We ran PBE on tetragonal Pb₄Zr₂HfSnO₁₂ (space group I4mm) (remark: doubtful: the cell and its end members may not have kept one structure) and found that its energy relative to the composition-weighted average of Pb₂ZrSnO₆ and Pb₂ZrHfO₆ in their P4mm forms is -3.892 meV atom⁻¹.